Computed values

Within HSE06, ScPdZnSn (space group F-43m) is found to have a c<sub>44</sub> of 47.37 GPa and a Poisson's ratio ν<sub>H</sub> in the Hill approximation of 0.407.